Calculated properties

compound, space group, theory, density of states N(E) averaged over approximately EF ± 0.2 eV [states/eV per atom]
HfTlAlAs₂, No. 115, rSCAN, 0.657